According to r2SCAN, SrRuZnGa2 in P4/mmm has a colour parameter L* of 69, an a* coordinate in CIELAB color space of 0.00, a b* of -6 and a C* (CIELAB color) of 6.